A Re-on-Mo substitution in Ta-Mo-Co compound TaMoCo6 [#123] (1/4 substitution) was studied in PBE, where its density of electronic states g(E) within roughly 0.4 eV on either side of the Fermi level equals 0.890 states/eV per atom, its DOS spin polarization near EF equals -9.32 % and its maximum local spin moment equals 0.345 μ_B.
The (001) face of cotunnite-type SrH2 [#62] (film thickness 10.8 Å) was studied in r2SCAN, where its ionisation energy equals 4.58 eV.
Within PBE, a neutral Bi-on-Pd antisite in Pd3Bi2S2 [R-3m] (28-atom cell) is found to have a density of electronic states g(E) within roughly 0.4 eV on either side of the Fermi level of 0.445 states/eV per atom.
A Sn-on-Ta substitution in Ta2O5 (tantalum oxide) [#65] (1/8 substitution) was studied in PET-OMAD-S (machine-learned potential), where its ΔE_sub equals 6.01 eV.
MgZn5O6 (magnesium zinc oxide) [#157] was studied in SevenNet-l3i5 (machine-learned potential), where its bulk modulus equals 127 GPa.
Within r2SCAN+rVV10, WNbS2Te2 [#187] is found to have an a of 3.330 Å and a c-axis lattice parameter of 13.75 Å.
Within PBEsol, the (001) face of ε-FeSi [#198] (film thickness 13.3 Å) (remark: doubtful) is found to have an electron work function of 4.67 eV.
An atomically thin sheet of TiS2 (titanium sulfide) [#164] (5-layer slab) was studied in PBE+D3(BJ), where its mean nearest-neighbor separation equals 2.412 Å, its vertical distance between the top and bottom atoms equals 25.14 Å and its average layer-to-layer distance equals 5.567 Å.
Within PBE, the (101) face of Co2NiSi6 (cobalt nickel silicide) [#139] (film thickness 3.7 Å) is found to have a calculated band gap of 0.00 eV.
Within MACE-MPA-0 (machine-learned potential), a neutral W vacancy defect in W2Ta2CN [#10] (24-atom host supercell, chemical potentials taken from the elemental phases) is found to have a formation energy of 2.27 eV.
As2Se3 [#14] was studied in PBE+D4, where its calculated direct band gap equals 1.095 eV. Measurements on As2Se3 (phase not stated) find a smallest direct gap of 2.2 eV (single crystal, optical absorption and photoconduction).
Within PBE, TiTaSi4 (titanium tantalum silicide) [#11] is found to have a cell volume per atom of 14.8 Å^3/atom.